Crystal  Space group  Theory  Result
Ba2HfSe4  P21/m, no. 11  r2SCAN+rVV10  bulk modulus B0 30 GPa
AgCuIn2Te4  I-42m  HSE06  calculated energy gap 0.7 eV
Y2VCoSi2C  Cm  r²SCAN  EF-referenced center of mass of the occupied Si 3p partial DOS -3.07 eV; C 2p orbital occupancy per atom 3.3; EF-referenced center of mass of the occupied C 2p partial DOS -3.41 eV
C14H14Cl2N4Zn  P21, no. 4  r2SCAN+rVV10  formation energy -0.1 eV atom⁻¹
Ni6SiSe2  I4mm, no. 107  r²SCAN  average volume per atom 13 A^3/atom
Bi2BrF5  Immm, no. 71  r2SCAN shifted to the HSE06 gap  threshold energy for direct absorption of 1 per micrometer 4.77 eV; calculated energy difference ΔE (absorption onset minus band gap) 0.20 eV; threshold energy for direct absorption of 10 per micrometer 4.93 eV; direct contribution to the absorption coefficient at 589 nm 0.00 per μm; ideal PCE at 0.5 μm absorber thickness (direct transitions only) 0.0 %
CuAg2  I4/mmm  r²SCAN  intensity reflection coefficient at 450 nm 60 %; intensity reflection coefficient at 550 nm 81 %; intensity reflection coefficient at 633 nm 92 %; intensity reflection coefficient at 650 nm 93 %
Ba6BiS2I3  C2/m, no. 12  r2SCAN+rVV10  Bader volume averaged over Ba sites 30.5 Å3; Bader volume averaged over Bi sites 57.6 Å3; Bader volume averaged over S sites 38.0 Å3; Bader volume averaged over I sites 52.2 Å3